Calculated properties

TiMoN (P4/nmm) by optB88-vdW => electronic density of states near the Fermi level (within about 0.2 eV) 0.621 states/eV per atom